Computed values

Crystal & Case & Method & Mean Born effective charge on Hf atoms [e] & Mean Born effective charge on Zr atoms [e] & Mean Born effective charge on O atoms [e] & Mean Born effective charge on N atoms [e] \\
\hline
Pca2₁ Hf0.5Zr0.5O2:N (3.12% anion-site substitution, 1.56% of O sites vacant for charge compensation) & (001) film, ε_xx = ε_yy = -2%, single SQS cell (Hf16Zr16O61N2) & r2SCAN+rVV10 & 5.22 & 5.29 & -2.65 & -3.13 \\